formula & case & functional & remark & ⁶⁷Zn NQCC (C_Q) [MHz] \\
\hline
a-InGaZnO4 & Zn atom (bonded to 4 O; to 5 O without the defect; 2.44 Å from the defect) at an O vacancy holding one H (charge +1; as H on metal; the missing O was bonded to 2 Ga and 1 Zn; nearest metals Ga at 1.9 Å, Zn at 2.4 Å, Ga at 2.9 Å, Ga at 3.0 Å and In at 3.5 Å) & LAK on r²SCAN geometries & such values missed their lab check; a learned potential made the glass & 27.2 \\